r2SCAN with HSE06 band edges predicts that WIr on GaN(0001) (remark: this method failed its lab check) has an electron Schottky barrier of 1.45 eV and a hole Schottky barrier of 1.71 eV.

r2SCAN predicts that In in place of Ge or Si at the interface of SiO2 on Si0.5Ge0.5(001) (0.81×10¹⁴ per cm²) (remark: includes band bending; an idealized interface; this method failed its lab check) has a ΔV_dopant (electron energy, SiO₂ − Si₀.₅Ge₀.₅) of 0.28 eV.

r2SCAN+rVV10 predicts that the Zr₂InN (0001)/bismuth metasilicate (100) interface has a shortest nearest-neighbour distance across the interface of 2.05 angstrom and an interfacial dipole of -1.11 eV.

r2SCAN predicts that aluminum phosphide (001) with a dizirconium silicide overlayer has a γ_int of 0.55 J/m^2.